Relaxed structures from a DFT study of acetylacetone (enol) adsorbed on Ge(100)-(2×1), with one SH and one H on each dimer, and every SH on the same side of the row

They can include metastable forms and reference structures, such as a clean host or a free molecule. Learned potentials proposed many of the starting structures, and made any amorphous part.

A slab (C5Ge56H32O2S4), relaxed in r2SCAN+rVV10 with the first 32 atoms held:
99
Lattice="11.3135 0 0 0 11.3135 0 0 0 33" pbc="T T F"
H 3.677 0.849 5.008
H 9.332 0.846 5.002
H 4.809 1.98 5.006
H 10.468 1.982 5.001
H 0.847 3.673 5.001
H 6.505 3.678 5.008
H 1.982 4.81 5.002
H 7.637 4.81 5.006
H 3.675 6.502 5
H 9.333 6.506 5.008
H 4.812 7.638 5.001
H 10.465 7.64 5.005
H 0.85 9.334 5.009
H 6.503 9.33 5.001
H 1.98 10.467 5.006
H 7.641 10.466 5
Ge 2.828 0 5.938
Ge 8.485 0 5.938
Ge 0 2.828 5.938
Ge 5.657 2.828 5.938
Ge 2.828 5.657 5.938
Ge 8.485 5.657 5.938
Ge 0 8.485 5.938
Ge 5.657 8.485 5.938
Ge 1.414 1.414 7.353
Ge 7.071 1.414 7.353
Ge 4.243 4.243 7.353
Ge 9.899 4.243 7.353
Ge 1.414 7.071 7.353
Ge 7.071 7.071 7.353
Ge 4.243 9.899 7.353
Ge 9.899 9.899 7.353
Ge 11.294 0.021 8.761
Ge 8.51 2.805 8.757
Ge 2.804 2.851 8.76
Ge 0.023 5.635 8.758
Ge 5.635 5.679 8.758
Ge 2.847 8.467 8.76
Ge 8.464 8.506 8.761
Ge 5.676 11.293 8.758
Ge 4.235 1.41 10.085
Ge 7.073 4.241 10.079
Ge 9.905 7.071 10.086
Ge 1.414 9.902 10.095
Ge 7.067 9.899 10.25
Ge 9.906 1.415 10.254
Ge 1.411 4.243 10.257
Ge 4.237 7.069 10.25
Ge 5.657 2.823 11.437
Ge 8.499 5.645 11.442
Ge 0.009 8.476 11.461
Ge 2.831 11.311 11.466
Ge 8.481 0.005 11.702
Ge 0 2.831 11.725
Ge 2.821 5.661 11.716
Ge 5.648 8.486 11.704
Ge 1.499 1.344 13.024
Ge 6.996 1.501 12.99
Ge 4.316 4.156 12.985
Ge 9.812 4.317 13.022
Ge 7.149 6.986 12.968
Ge 1.34 7.151 13.031
Ge 9.976 9.83 12.993
Ge 4.161 9.966 13.018
Ge 6.169 5.143 14.244
Ge 9.012 7.95 14.237
Ge 5.16 0.507 14.252
Ge 3.395 2.28 14.28
Ge 7.949 3.345 14.277
Ge 10.787 6.176 14.281
Ge 2.305 9.01 14.298
Ge 0.525 10.787 14.273
H 5.534 0.141 15.693
H 8.357 2.868 15.672
H 11.131 5.832 15.74
H 2.669 8.651 15.746
S 5.477 6.042 16.182
S 11.223 0.169 16.318
S 8.432 8.659 16.299
S 2.824 2.779 16.394
H 4.675 5.009 16.509
H 10.443 10.406 16.553
H 8.146 7.433 16.779
H 4.098 2.748 16.865
H 10.687 3.702 17.397
O 6.04 2.947 17.623
H 7.171 4.125 17.612
O 8.128 4.399 17.768
H 6.575 11.168 17.946
H 5.004 0.694 18.072
C 6.709 1.992 18.09
C 8.762 3.312 18.168
C 6.039 0.688 18.407
C 8.108 2.12 18.352
C 10.22 3.495 18.365
H 8.667 1.262 18.696
H 10.683 2.608 18.789
H 10.408 4.361 19.002
H 6.067 0.523 19.488

A slab (C5Ge56H32O2S4), relaxed in r2SCAN+rVV10 with the first 32 atoms held:
99
Lattice="11.3135 0 0 0 11.3135 0 0 0 33" pbc="T T F"
H 3.677 0.849 5.008
H 9.332 0.846 5.002
H 4.809 1.98 5.006
H 10.468 1.982 5.001
H 0.847 3.673 5.001
H 6.505 3.678 5.008
H 1.982 4.81 5.002
H 7.637 4.81 5.006
H 3.675 6.502 5
H 9.333 6.506 5.008
H 4.812 7.638 5.001
H 10.465 7.64 5.005
H 0.85 9.334 5.009
H 6.503 9.33 5.001
H 1.98 10.467 5.006
H 7.641 10.466 5
Ge 2.828 0 5.938
Ge 8.485 0 5.938
Ge 0 2.828 5.938
Ge 5.657 2.828 5.938
Ge 2.828 5.657 5.938
Ge 8.485 5.657 5.938
Ge 0 8.485 5.938
Ge 5.657 8.485 5.938
Ge 1.414 1.414 7.353
Ge 7.071 1.414 7.353
Ge 4.243 4.243 7.353
Ge 9.899 4.243 7.353
Ge 1.414 7.071 7.353
Ge 7.071 7.071 7.353
Ge 4.243 9.899 7.353
Ge 9.899 9.899 7.353
Ge 11.292 0.021 8.759
Ge 8.504 2.809 8.759
Ge 2.808 2.85 8.759
Ge 0.02 5.637 8.758
Ge 5.635 5.68 8.76
Ge 2.851 8.463 8.758
Ge 8.462 8.508 8.761
Ge 5.678 11.291 8.758
Ge 4.246 1.414 10.086
Ge 7.072 4.247 10.09
Ge 9.9 7.073 10.087
Ge 1.418 9.901 10.085
Ge 9.895 1.412 10.249
Ge 1.415 4.247 10.249
Ge 4.246 7.075 10.255
Ge 7.065 9.897 10.256
Ge 0.01 8.482 11.448
Ge 5.665 2.822 11.451
Ge 8.487 5.663 11.455
Ge 2.842 11.305 11.451
Ge 8.476 0.002 11.71
Ge 11.307 2.834 11.697
Ge 2.827 5.665 11.709
Ge 5.655 8.487 11.727
Ge 1.489 1.341 12.974
Ge 6.995 1.495 13.019
Ge 4.328 4.173 12.989
Ge 9.82 4.319 12.998
Ge 7.156 6.999 13.021
Ge 1.344 7.156 13.013
Ge 9.969 9.816 12.987
Ge 4.164 9.98 13.031
Ge 3.354 2.308 14.238
Ge 0.521 10.797 14.237
Ge 5.133 0.532 14.286
Ge 7.977 3.348 14.274
Ge 6.194 5.125 14.27
Ge 10.807 6.161 14.257
Ge 9.048 7.946 14.282
Ge 2.297 9.016 14.289
H 5.486 0.184 15.741
H 8.393 2.959 15.693
H 11.189 5.776 15.688
H 2.646 8.657 15.742
S 11.241 0.27 16.259
S 2.766 3.05 16.284
S 5.589 5.862 16.298
S 8.613 8.672 16.358
H 10.589 10.454 16.618
H 2.267 1.868 16.698
H 5.053 4.685 16.681
H 8.698 7.451 16.953
H 8.241 1.035 17.66
O 8.904 5.696 17.842
H 7.814 4.559 17.904
H 0.75 5.251 17.937
H 11.167 6.798 17.976
O 7.564 3.592 18.083
C 9.934 5.061 18.18
C 8.695 2.977 18.361
C 9.888 3.655 18.416
C 11.228 5.792 18.385
C 8.555 1.517 18.59
H 10.794 3.118 18.658
H 9.491 1.072 18.918
H 7.773 1.331 19.328
H 0.113 5.859 19.459

A slab (C5Ge56H32O2S4), relaxed in r2SCAN+rVV10 with the first 32 atoms held:
99
Lattice="11.3135 0 0 0 11.3135 0 0 0 33" pbc="T T F"
H 3.677 0.849 5.008
H 9.332 0.846 5.002
H 4.809 1.98 5.006
H 10.468 1.982 5.001
H 0.847 3.673 5.001
H 6.505 3.678 5.008
H 1.982 4.81 5.002
H 7.637 4.81 5.006
H 3.675 6.502 5
H 9.333 6.506 5.008
H 4.812 7.638 5.001
H 10.465 7.64 5.005
H 0.85 9.334 5.009
H 6.503 9.33 5.001
H 1.98 10.467 5.006
H 7.641 10.466 5
Ge 2.828 0 5.938
Ge 8.485 0 5.938
Ge 0 2.828 5.938
Ge 5.657 2.828 5.938
Ge 2.828 5.657 5.938
Ge 8.485 5.657 5.938
Ge 0 8.485 5.938
Ge 5.657 8.485 5.938
Ge 1.414 1.414 7.353
Ge 7.071 1.414 7.353
Ge 4.243 4.243 7.353
Ge 9.899 4.243 7.353
Ge 1.414 7.071 7.353
Ge 7.071 7.071 7.353
Ge 4.243 9.899 7.353
Ge 9.899 9.899 7.353
Ge 11.292 0.021 8.762
Ge 8.508 2.806 8.757
Ge 2.807 2.85 8.76
Ge 0.022 5.635 8.757
Ge 5.634 5.68 8.761
Ge 2.849 8.466 8.758
Ge 8.464 8.507 8.761
Ge 5.677 11.292 8.758
Ge 4.242 1.412 10.087
Ge 7.073 4.242 10.082
Ge 9.905 7.073 10.086
Ge 1.418 9.901 10.091
Ge 9.897 1.414 10.254
Ge 1.412 4.244 10.252
Ge 4.24 7.075 10.253
Ge 7.068 9.899 10.253
Ge 5.668 2.819 11.446
Ge 8.491 5.652 11.444
Ge 0.012 8.478 11.456
Ge 2.837 11.309 11.459
Ge 8.478 0.001 11.711
Ge 11.309 2.832 11.712
Ge 2.82 5.666 11.709
Ge 5.649 8.492 11.716
Ge 1.491 1.338 12.997
Ge 6.986 1.483 13.019
Ge 4.321 4.168 12.976
Ge 9.824 4.329 13.007
Ge 7.159 7.002 12.989
Ge 1.334 7.148 13.028
Ge 9.974 9.818 12.99
Ge 4.164 9.982 13.03
Ge 6.212 5.111 14.228
Ge 5.125 0.533 14.294
Ge 3.353 2.319 14.252
Ge 7.975 3.338 14.263
Ge 10.794 6.168 14.291
Ge 9.023 7.958 14.27
Ge 2.297 9.016 14.287
Ge 0.519 10.793 14.262
H 5.492 0.176 15.741
H 8.318 2.995 15.72
H 11.183 5.726 15.703
H 2.666 8.662 15.737
H 5.133 6.736 16.136
S 11.286 0.225 16.302
S 2.666 3.01 16.274
S 8.419 8.785 16.263
H 3.685 3.888 16.41
S 5.786 5.589 16.398
H 10.646 10.404 16.659
H 8.205 7.582 16.835
H 2.726 6.492 17.095
H 10.598 7.143 17.805
O 0.275 7.39 17.804
H 9.804 2.993 17.914
O 9.449 6.115 17.968
C 0.899 6.272 18.12
C 2.379 6.371 18.125
H 8.317 3.91 18.297
C 10.098 5.085 18.27
C 0.208 5.113 18.375
C 9.375 3.795 18.519
H 2.84 5.479 18.543
H 0.752 4.211 18.616
H 2.697 7.255 18.68
H 9.496 3.502 19.565

A slab (C5Ge56H32O2S4), relaxed in r2SCAN+rVV10 with the first 32 atoms held:
99
Lattice="11.3135 0 0 0 11.3135 0 0 0 33" pbc="T T F"
H 3.677 0.849 5.008
H 9.332 0.846 5.002
H 4.809 1.98 5.006
H 10.468 1.982 5.001
H 0.847 3.673 5.001
H 6.505 3.678 5.008
H 1.982 4.81 5.002
H 7.637 4.81 5.006
H 3.675 6.502 5
H 9.333 6.506 5.008
H 4.812 7.638 5.001
H 10.465 7.64 5.005
H 0.85 9.334 5.009
H 6.503 9.33 5.001
H 1.98 10.467 5.006
H 7.641 10.466 5
Ge 2.828 0 5.938
Ge 8.485 0 5.938
Ge 0 2.828 5.938
Ge 5.657 2.828 5.938
Ge 2.828 5.657 5.938
Ge 8.485 5.657 5.938
Ge 0 8.485 5.938
Ge 5.657 8.485 5.938
Ge 1.414 1.414 7.353
Ge 7.071 1.414 7.353
Ge 4.243 4.243 7.353
Ge 9.899 4.243 7.353
Ge 1.414 7.071 7.353
Ge 7.071 7.071 7.353
Ge 4.243 9.899 7.353
Ge 9.899 9.899 7.353
Ge 11.293 0.021 8.762
Ge 8.508 2.807 8.758
Ge 2.808 2.85 8.757
Ge 0.022 5.635 8.758
Ge 5.636 5.679 8.762
Ge 2.849 8.465 8.76
Ge 8.462 8.505 8.757
Ge 5.676 11.292 8.758
Ge 4.243 1.417 10.087
Ge 7.073 4.241 10.088
Ge 9.896 7.068 10.084
Ge 1.416 9.9 10.094
Ge 1.419 4.245 10.25
Ge 7.064 9.892 10.248
Ge 9.899 1.414 10.252
Ge 4.239 7.072 10.255
Ge 0.002 8.473 11.449
Ge 5.664 2.824 11.453
Ge 8.49 5.65 11.455
Ge 2.841 11.31 11.458
Ge 0.003 2.836 11.705
Ge 2.827 5.66 11.716
Ge 5.648 8.486 11.717
Ge 8.472 11.311 11.697
Ge 1.494 1.344 12.993
Ge 6.987 1.473 13.005
Ge 4.327 4.168 13.004
Ge 9.835 4.321 13.01
Ge 7.142 6.988 13.004
Ge 1.331 7.146 13.017
Ge 9.965 9.821 12.978
Ge 4.169 9.982 13.027
Ge 7.991 3.313 14.245
Ge 0.517 10.789 14.232
Ge 5.139 0.522 14.297
Ge 3.363 2.3 14.257
Ge 6.232 5.084 14.269
Ge 10.787 6.182 14.286
Ge 9.009 7.96 14.251
Ge 2.289 9.021 14.256
H 5.514 0.174 15.741
H 8.336 2.967 15.701
H 11.144 5.822 15.738
H 2.607 8.689 15.713
S 11.266 0.175 16.289
S 2.673 2.965 16.289
S 8.389 8.689 16.284
H 3.806 3.663 16.535
S 6.01 5.325 16.491
H 5.213 6.427 16.557
H 7.802 7.523 16.634
H 10.633 10.345 16.623
H 2.405 6.106 16.949
O 4.342 7.913 17.44
H 4.566 9.411 17.624
C 2.575 6.419 17.983
C 3.211 7.775 17.987
O 4.275 10.333 17.954
H 2.388 0.798 18.308
H 3.264 5.692 18.42
H 1.629 6.397 18.519
C 3.108 10.14 18.522
C 2.539 8.882 18.566
H 1.572 8.751 19.028
C 2.486 0.044 19.092
H 1.51 11.146 19.52
H 3.144 0.459 19.859
